Computed values

r2SCAN+rVV10 gives monoclinic TiVTe4 in C2/m, monoclinic a calculated bandgap of 0.0 eV.
r2SCAN+U predicts that Sr3Cu2O4F2 in I4/mmm has an average Bader volume of Sr of 16.3 Å³, an average Bader volume of Cu of 10.5 Å³, an average Bader volume of O of 12.3 Å³ and an average Bader volume of F of 16.4 Å³.
r2SCAN gives hexagonal BaPt2In in P63/mmc, hexagonal a minimum Pt–In interatomic distance of 2.72 Å and a minimum Ba–Pt interatomic distance of 3.22 Å.
r2SCAN predicts that tetragonal AmOBr (americium oxybromide) in P4/nmm, tetragonal has a calculated Eg^SOC of 0.00 eV.
r2SCAN predicts that monoclinic VWMo in C2/m, monoclinic (remark: metallic, and in good metals electrons carry most of the heat) has a bulk/shear modulus ratio of 2.51, a speed of sound (longitudinal) of 5.73 km s⁻¹, a shear sound velocity of 2.92 km s⁻¹, an average sound velocity of 3.27 km s⁻¹, a Debye temp. of 396 K and a minimum lattice thermal conductivity of 1.1 W/mK.
r2SCAN gives NaCu2NbS4 in Ama2 a sodium electric field gradient (Vzz) of 0.179 ×10²¹ V/m², a ηQ(Na) of 0.72, an unsigned quadrupole coupling constant (QCC) of Na of 0.450 MHz, a position of the highest-frequency peak in the sodium NQR spectrum of 0.244 MHz, a niobium electric field gradient (Vzz) of -4.03 ×10²¹ V/m² and a ηQ(Nb) of 0.18.
r2SCAN predicts that tetragonal SrAu3Al4 in P4/mmm, tetragonal has a CIELAB lightness L* of 82, a colour parameter a* of 5, a b* value of 24 and a CIE 1976 a,b chroma of 25.
r2SCAN gives monoclinic YNi3CuAl in P2/m, monoclinic an Im ε_inter at ħω = 0.5 eV of 91, an Im ε_inter at ħω = 0.75 eV of 58, an Im ε_inter at ħω = 1 eV of 37, an Im ε_inter at ħω = 1.25 eV of 26, an Im ε_inter at ħω = 1.5 eV of 21 and an Im ε_inter at ħω = 2 eV of 16.